1. Ca₂Pd₃Al in R3̄m, (0001) surface plane, top layer Al, then Ca: r2SCAN meta-GGA work function 3.30 eV
2. Ca5Ag4Zn in P4/mmm, (001) surface, ending in Ag over Ca, Ag, Ca, Ag, Ca and Zn: r2SCAN meta-GGA work function 3.86 eV
3. Ba₂NiO₄ in I4/mmm, (101) surface plane, top layer a half-occupied layer of Ba, then O: r2SCAN meta-GGA work function 2.74 eV
4. Cr2GeS4 in Fd-3m, (111) surface, ending in half a plane of Cr over Ge: r2SCAN meta-GGA work function 4.57 eV